Within transition-state theory on r2SCAN+rVV10, one triplet O2 molecule in As2Se3 (amorphous) (remark: not checked against measurements; a learned potential made the glass; the search can miss sites where the gas takes an electron or reacts; uncertain by an order of magnitude or more; a real film may be far more permeable; in some cells a lower path may be missing, or the top is approximate, as no saddle converged, or what the saddle joins is unconfirmed, or the barrier is only a lower bound for its path, or one of the path's saddles is unconfirmed, so the barrier may be too low) is found to have a log10 of the permeability coefficient in mol/(m·s·Pa) at infinite dilution and 25 °C, median over 5 simulation cells of -26.8, a log10 of the permeability coefficient in mol/(m·s·Pa) at infinite dilution and 200 °C, median over 5 simulation cells of -22.3 and a log10 of the permeability coefficient in mol/(m·s·Pa) at infinite dilution and 400 °C, median over 5 simulation cells of -20.0.

Within transition-state theory on r2SCAN+rVV10, one H2O molecule in TiSi2O6 (amorphous) (at one cell's bottleneck, in a ring of 3 Ti, 6 Si and 9 O atoms, centred 2.05 Å from the nearest atom of the undisturbed glass, closest contact H to O 1.85 Å) (remark: not checked against measurements; a learned potential made the glass; bonds of the glass change; may hold only below about 10^-4 Pa; a lower path may be missing; uncertain by an order of magnitude or more; a real film may be far more permeable) is found to have a base-10 logarithm of the gas permeability of that cell in mol/(m·s·Pa) at 25 °C in the dilute limit of -20.0.

One He atom in Y2O3 (amorphous) was studied in transition-state theory on rev-vdW-DF2 on r2SCAN+rVV10 geometries (remark: not checked against measurements; a learned potential made the glass; uncertain by an order of magnitude or more; a real film may be far more permeable; in some cells counted from a lower form of the glass), where its log10 of the permeability coefficient in mol/(m·s·Pa) at infinite dilution and 25 °C, median over 5 simulation cells equals -39.4, its log10 of the permeability coefficient in mol/(m·s·Pa) at infinite dilution and 200 °C, median over 5 simulation cells equals -29.9 and its log10 of the permeability coefficient in mol/(m·s·Pa) at infinite dilution and 400 °C, median over 5 simulation cells equals -25.0.

Within transition-state theory on r2SCAN+rVV10, one H2 molecule in amorphous hydrogenated silicon-rich nitride (SiN:H) with 13 atomic percent hydrogen (simulation cell Si52N56H16) (at the migration bottleneck of one glass model, centred 1.35 Å from the nearest atom before gas insertion, tightest contact 1.55 Å from guest H to host H) (remark: not checked against measurements; the glass is a bond-switching model; what the saddle joins is unconfirmed; a lower path may be missing; the top is approximate, as no saddle converged; uncertain by an order of magnitude or more; a real film may be far more permeable) is found to have a base-10 logarithm of the gas permeability of that cell in mol/(m·s·Pa) at 25 °C in the dilute limit of -51.9, a base-10 logarithm of the gas permeability of that cell in mol/(m·s·Pa) at 200 °C in the dilute limit of -37.8 and a base-10 logarithm of the gas permeability of that cell in mol/(m·s·Pa) at 400 °C in the dilute limit of -30.6.

Within transition-state theory on r2SCAN+rVV10, one H2 molecule in amorphous CaMgSi2O6 (at one cell's bottleneck, in a ring of 4 Ca, 1 Mg, 1 Si and 6 O atoms, centred 1.93 Å from the nearest atom of the undisturbed glass, closest contact H to O 2.01 Å) (remark: not checked against measurements; a learned potential made the glass; uncertain by an order of magnitude or more; a real film may be far more permeable) is found to have a base-10 logarithm of the gas permeability of that cell in mol/(m·s·Pa) at 25 °C in the dilute limit of -29.4, a base-10 logarithm of the gas permeability of that cell in mol/(m·s·Pa) at 200 °C in the dilute limit of -23.6, a base-10 logarithm of the gas permeability of that cell in mol/(m·s·Pa) at 400 °C in the dilute limit of -20.7 and a base-10 logarithm of the gas permeability of that cell in mol/(m·s·Pa) at 900 °C in the dilute limit of -17.6.

One triplet O2 molecule in MgSiO3 (amorphous) was studied in transition-state theory on r2SCAN on r2SCAN+rVV10 geometries (remark: not checked against measurements; a learned potential made the glass; the search can miss sites where the gas takes an electron or reacts; uncertain by an order of magnitude or more; a real film may be far more permeable; in some cells a lower path may be missing, or counted from a lower form of the glass, or the gas is partly an ion, which semilocal DFT favours), where its log10 of the permeability coefficient in mol/(m·s·Pa) at infinite dilution and 25 °C, median over 5 simulation cells equals -65.8, its log10 of the permeability coefficient in mol/(m·s·Pa) at infinite dilution and 200 °C, median over 5 simulation cells equals -47.2, its log10 of the permeability coefficient in mol/(m·s·Pa) at infinite dilution and 400 °C, median over 5 simulation cells equals -37.8 and its log10 of the permeability coefficient in mol/(m·s·Pa) at infinite dilution and 900 °C, median over 5 simulation cells equals -28.1.

One HF molecule in ordinary-density a-SiO2 constructed with a bond-switching algorithm (at one cell's bottleneck, in a ring of 7 Si and 7 O atoms, centred 2.45 Å from the nearest atom of the undisturbed glass, closest contact H to O 1.62 Å) was studied in transition-state theory on r2SCAN+rVV10 (remark: not checked against measurements; the glass is a bond-switching model; may hold only below about 10^3 Pa; uncertain by an order of magnitude or more; a real film may be far more permeable), where its base-10 logarithm of the gas permeability of that cell in mol/(m·s·Pa) at 25 °C in the dilute limit equals -14.4.